With HSE06 ΔSCF on r²SCAN geometries, we obtain for an O atom (neighbours Zn at 1.87 Å (which has 4 O), Ga at 1.93 Å (5 O), In at 2.09 Å (5 O)) in a-InGaZnO4 model prepared by cooling at 3 K/ps (defect-free, melt-quenched sample 5) (remark: not checked against measurements; a learned potential made the glass) a ΔE_B(O 1s) with respect to the pristine-film O average of -0.37 eV.